Computed values

According to r²SCAN+SOC, Ni substituting for Ti in Ti₄Co₇Ge₆ (space group #229) (12.5% Ni doping) has a density of electronic states g(E) within roughly 0.4 eV on either side of the Fermi level of 0.576 states/eV per atom.
At the r²SCAN+rVV10 level, Ag substituting for Mg (site 2 of 3) in Mg₅RhCu₄ (space group #123) (1-in-20 replacement) shows a density of electronic states g(E) within roughly 0.4 eV on either side of the Fermi level of 0.289 states/eV per atom.
At the PBEsol level, Sr₆Te₃S₂Se (space group #5) shows a formation energy per atom of -1.9 eV atom⁻¹.
At the HSE06 level, the (110) surface plane of Ca₃MgIn₄ (space group #123) (film thickness 13.1 Å) shows a computed energy gap of 0.0 eV.
At the OFR2 level, Zr₂Ti₃Si₄ (space group #14) shows a density of electronic states g(E) within roughly 0.4 eV on either side of the Fermi level of 0.619 states/eV per atom.
According to HSE06, Hg substituting for Cd (site 4 of 4) in MgCd4S3Se2 (space group Cm) (1 in 16) has an energy of substitution of 1.0 eV.
According to HSE06, a (112̄0) surface slab of LaAuCu₂ (thickness t ≈ 9 Å (ordered-cell indices), Zn substitution at the outermost Au sites) has a computed energy gap of 0.0 eV.
According to HSE06, Ge substituting for Ga (next to 4 P) in In₅Ga₂P₅As₂ (space group #8) (1-in-6 replacement) has a computed highest occupied to lowest unoccupied eigenvalue gap of 0.000 eV.